r²SCAN predicts that Hf4CoGe (space group I422) has a Fermi-level density of states of 0.69 per eV per atom.
r²SCAN gives Ba3 In2 Sr3 Zn1 (space group P-62m) a Fermi-level density of states of 0.90 per eV per atom.
r²SCAN gives Ge2 Ni1 Pd1 (space group P2<sub>1</sub>/m) a Fermi-level density of states of 0.35 per eV per atom.
r²SCAN gives ScGa5Al (space group P4/mmm) a Fermi-level density of states of 0.34 per eV per atom.
r²SCAN predicts that Ni4 Sc3 Ti1 (space group P4/mmm) has a Fermi-level density of states of 0.64 per eV per atom.
r²SCAN predicts that Cu1 Pd4 Zn3 (space group I4/mmm) has a Fermi-level density of states of 0.31 per eV per atom.
r²SCAN predicts that LaY2In2 (space group P-1) has a Fermi-level density of states of 0.57 per eV per atom.
r2SCAN+rVV10 gives La3 Sb1 Se2 (space group P-3m1) a Fermi-level density of states of 0.45 per eV per atom.
r²SCAN predicts that La6 Pt1 Rh1 Ru2 (space group R3) has a Fermi-level density of states of 0.51 per eV per atom.
r²SCAN predicts that Ag8 Ba3 Zn3 (space group Immm) has a Fermi-level density of states of 0.38 per eV per atom.
r²SCAN gives Al2 Pd1 (space group Pnma) a Fermi-level density of states of 0.23 per eV per atom.
r²SCAN predicts that Ge1 La2 P3 Pt4 (space group P-4m2) has a Fermi-level density of states of 0.35 per eV per atom.
r²SCAN gives Ca1 Ga2 Ge1 Pd1 (space group Imm2) a Fermi-level density of states of 0.29 per eV per atom.
r2SCAN+U gives Cr1 O2 Pt1 (space group R-3m) a Fermi-level density of states of 0.10 per eV per atom.
r2SCAN+rVV10 gives In1 Mo1 S2 (space group P6<sub>3</sub>/mmc) a Fermi-level density of states of 0.39 per eV per atom.
r²SCAN gives Al7 Co6 Y7 (space group P4/mbm) a Fermi-level density of states of 0.48 per eV per atom.